Calculated properties

Q: What does r²SCAN give for Sr2ZrTiO6 (space group No. 124) (remark: doubtful: it includes the strain energy of another functional's geometry)?
A: The configurational energy (I4/m ordering taken as zero) is 13.90 meV atom⁻¹.

Q: What does MACE-MPA-0 (machine-learned potential) give for Cu2InAlO4 (space group No. 164)?
A: The bulk modulus is 130 GPa.